Calculated properties

Calculations on Cl adsorbed on the clean a-Al2O3 surface (adsorbate loading of 0.90 per nm²) with RPBE-D3//r²SCAN+rVV10 (remark: not checked against measurements; one small patch, and a learned potential made the glass) yield an adsorption energy E_ads (negative = exothermic) of -1.66 eV and an adsorption energy with respect to 1/2 Cl2(g) of -0.37 eV.
With rev-vdW-DF2//r²SCAN+rVV10, we obtain for SiHMe3 adsorbed on a free monolayer of h-BN (coverage 0.74 per nm², intact) (remark: not checked against measurements) an adsorption energy E_ads (negative = exothermic) of -0.31 eV.
Calculations on AlH(CH3)I/Al3Ta(110) (Al-terminated) with r²SCAN+rVV10//rev-vdW-DF2 (remark: the same calculation in rev-vdW-DF2 missed its lab check) yield an E_ads (negative if bound) of -2.32 eV and an E_f (vs. Al(s), CH4(g), HI(g), H2(g)) of -2.16 eV.
Calculations on H2S on the 0.5 ML threefold-O (2×1) precovered Mo(110) surface (molecular adsorption, coverage 0.89 nm⁻²) with vdW-DF2 (remark: not checked against measurements; at best metastable, as a reacted form is lower in r2SCAN+rVV10) yield an adsorption energy E_ads (negative = exothermic) of -0.49 eV.
Calculations on N,N'-di-tert-butylacetamidine adsorbed on α-cristobalite SiO2(101) with 4.9 single silanols per nm² (molecular adsorption, coverage 0.61 nm⁻²) with ωB97M-V//r²SCAN+rVV10 (remark: the same calculation in r2SCAN+rVV10 missed its lab check) yield an adsorption energy E_ads (negative = exothermic) of -1.16 eV.
Calculations on OH adsorbed on bare GaAs(110) (coverage 0.74 per nm², intact) with ωB97M-V//r²SCAN+rVV10 (remark: the same calculation in r2SCAN+rVV10 missed its lab check) yield an adsorption energy E_ads (negative = exothermic) of -2.53 eV.
Calculations on RuO4 adsorbed on bare bixbyite In2O3(111) (coverage 0.56 per nm², intact) with rev-vdW-DF2//r²SCAN+rVV10 (remark: not checked against measurements; the gap nearly closes, so it's sensitive to the cell and method) yield an adsorption energy E_ads (negative = exothermic) of -0.82 eV.
With HSE06-D3//r²SCAN+rVV10, we obtain for SiCl4 adsorbed on chlorinated monoclinic HfO2(-111), with 2.3 terminal Cl and 6.9 bridging Cl per nm² (coverage 0.76 per nm², intact) (remark: not checked against measurements) an adsorption energy E_ads (negative = exothermic) of -0.52 eV.
With r²SCAN+rVV10, we obtain for SiH3(NiPr2) over Ru(0001) partly covered by a (2×2) O adlayer of one-quarter monolayer in hcp threefold hollows (molecular adsorption, coverage 0.99 nm⁻²) (remark: not checked against measurements; at best metastable, as a reacted form is lower in r2SCAN+rVV10) an adsorption energy E_ads (negative = exothermic) of -1.59 eV.
Calculations on SiH2 adsorbed on Si(100)-(2×1), with one H on each dimer atom (coverage 0.85 per nm², intact) with HSE06-D3//r²SCAN+rVV10 (remark: not checked against measurements; at best metastable, as a reacted form is lower in r2SCAN+rVV10) yield an adsorption energy E_ads (negative = exothermic) of -1.28 eV.
With r²SCAN+rVV10, we obtain for EtI adsorbed on bare β-Mo2N(001) (molecular adsorption, coverage 0.69 nm⁻²) (remark: this method missed its lab check; the surface is metastable, as it has a lower form; at best metastable, as a reacted form is lower in r2SCAN+rVV10) an adsorption energy E_ads (negative = exothermic) of -1.27 eV.
With RPBE-D3//r²SCAN+rVV10, we obtain for hexafluoroacetylacetone (enol) adsorbed on bare rutile TiO2(110) (molecular adsorption, coverage 0.87 nm⁻²) (remark: not checked against measurements; depends on the slab's thickness; at best metastable, as a reacted form is lower in r2SCAN+rVV10) an adsorption energy E_ads (negative = exothermic) of -0.82 eV.